[r²SCAN] NaPb₂S₃ (Immm): atomic volume = 24.3 Å^3/atom
[r²SCAN] ZnCo2O3(O2) (C2/m), no spin: formation enthalpy = -1.15 eV per atom
[r²SCAN] Co₂Al₉ (001) surface (P2₁/c), no spin: surface energy γ = 1.61 J m⁻²
[r²SCAN] hexagonal Laves phase zirconium dialuminide: magnetic moment = 0.00 Bohr magnetons per atom
[r²SCAN] NiOsO₄ (Cmmm): formation enthalpy = -1.17 eV per atom
[r2SCAN+rVV10] LaPd₅Sb (P4/mmm): elastic shear modulus = 33 GPa, elastic modulus (E) = 90 GPa
[r²SCAN] CuTaO3 (R-3c): atomic volume = 11.0 Å^3/atom
[r²SCAN] barium thiocyanate (C2/c): magnetic moment = 0.00 Bohr magnetons per atom